Computed values

clean Cu(111) vs. SiOCH modelled as methylated a-SiO2 with 2.8 Si-CH3/nm² and 1.4 OH/nm², initial uptake of bis(ethylcyclopentadienyl)ruthenium after the inhibitor 1-hexyne (100 Pa; a full layer wherever it stays), precursor at 10 Pa; transition-state theory on optB88-vdW//r2SCAN+rVV10 (no better than guessing on published processes) (remark: r2SCAN+rVV10 missed its lab check on sticking probabilities; first steps on ideal surfaces, not a film's selectivity; one patch of a glass that a learned potential made; the limits are for a further step that takes 1 s or no time; the slab may have a lower form; this approach missed its lab check on selectivity; uptake on Cu(111) is rough; uptake on SiOCH may be too high); lower limit of log10 of the uptake rate on Cu(111) over that on SiOCH (150 °C) 9.4; upper limit of log10 of the uptake rate on Cu(111) over that on SiOCH (150 °C) 18.1